Simulation summary

the SrWO₄(001) [I4₁/a]/BaSrTi₂O₆(110) [I4mm] [perovskite (100)] interface was studied in r2SCAN+rVV10, where its work of separation equals 1.25 J/m², its shortest distance across equals 2.16 Å and its interface dipole equals -0.86 eV.

Within r2SCAN+rVV10, the ScPt(110) [Pm3̄m]/Ca₃PN(110) [Pm3̄m] interface (remark: this method failed a lab check: work of separation) is found to have a work of separation of 1.22 J/m².